Calculated properties

formula & space group & system & theory & result \\
\hline
monoclinic HfTiSe$_{2}$Te$_{2}$ & P2/m & - & PBE+D3(BJ) & average volume per atom 24.5 Å³/atom \\
orthorhombic NbWO$_{4}$(010) surface & Cmmm & 14.2 Å thick film & DFT (PBE) & mean distance to the closest neighbouring atom 1.979 Å; geometric slab thickness excluding atomic radii 13.82 Å; minimum nearest-neighbour distance 1.875 Å \\